| compound | symmetry | system | functional | remark | result |
|---|---|---|---|---|---|
| lanthanum ruthenium platinum arsenide La₂RuPt₃As₄ | P4̄m2, No. 115 | - | HSE06 | - | density of states within about 0.4 eV of the Fermi level 0.346 states/eV per atom |
| Nb-Cu-Zn compound Nb₂CuZn₃ | P6₃/mmc, No. 194 | - | HSE06 | doubtful: it includes the strain energy of another functional's geometry | formation energy -0.09 eV per atom |
| ordered Sb₂SSe₀.₅Te₁.₅ | Cm, No. 8 | isolated sheet, 2 layers | mTASK | doubtful | electron affinity 5.48 eV |
| Zn₃Se₂Te | I4̄m2, No. 119 | P-on-Se substitution (PSe), 1 in 10 | r2SCAN | - | lattice constant a 4.098 Å; lattice constant c 17.41 Å; mean distance from the doped site to its 4 nearest neighbours 2.311 Å; change in volume per atom -1.010 % |
| zinc bismuth oxide ZnBi₂O₆ | P3̄1m, No. 162 | (101̄0) surface, 9.5 Å film | r2SCAN | - | surface energy 1.55 J/m² |
| U-Ir-Ga compound UIrGa₅ | P4/mmm, No. 123 | Al-on-Ga substitution (AlGa) (12-fold site), 1 in 20 | PBEsol+SOC | doubtful: it includes the strain energy of another functional's geometry | substitution energy 0.09 eV |
| YAgSnPbS4 | P2/m | - | r2SCAN | - | bulk modulus 67 GPa |
| magnesium lead sulfide MgPb₃S₄ | R3̄m, No. 166 | neutral Pb vacancy (VPb) (site 2 of 2), 32-atom cell, from the pure elements | WC | doubtful: it includes the strain energy of another functional's geometry | formation energy 2.40 eV |
| V-Co-Zn compound VCo₅Zn₂ | I4/mmm, No. 139 | neutral Zn vacancy (Vac_Zn), 32-atom cell | r2SCAN | doubtful | density of states within about 0.4 eV of the Fermi level 0.678 states/eV per atom; spin polarisation near the Fermi level -60.33 %; net spin moment of the cell 23.15 μB; largest spin moment on one atom 1.584 μB |
| Zr-Au-Cu compound Zr₃Au₃Cu₂ | P6̄2m, No. 189 | - | r2SCAN | - | formation energy -0.42 eV per atom |
| HfSr₃Ge₂O₉ | P3̄m1, No. 164 | S-on-O substitution (SO) (next to 1 Ge and 1 Hf), 1 in 27 | HSE06 | - | lattice constant a 5.589 Å; lattice constant c 6.857 Å; mean distance from the doped site to its 2 nearest neighbours 2.299 Å; change in volume per atom 3.220 % |
| NiSiP2 | P3m1 | (11-20) surface, 5.2 Å film | r2SCAN | - | density of states within about 0.2 eV of the Fermi level 0.322 states/eV per atom |